S_O defect near the amorphous HfO2/1L MoS2 interface, distance to interface 2 = 5.5 Å, in a-HfO2, Hf coordination number 3 by TASK (remark: one site in one model; one charge is only metastable; not converged with the cell's size; its depth differs with its charge; the same calculation in HSE06 missed its lab check) → thermodynamic charge transition level ε(+2/+1) relative to the valence band maximum of monolayer MoS2 2.31 eV
Mo_Si defect near the amorphous SiO2/1L MoS2 interface, distance to interface 2 = 5.3 Å, in a-SiO2, O coordination number 4 by r²SCAN+rVV10 (remark: one site in one model; the same calculation in HSE06 missed its lab check) → thermodynamic charge transition level ε(+1/0) relative to the valence band maximum of monolayer MoS2 0.53 eV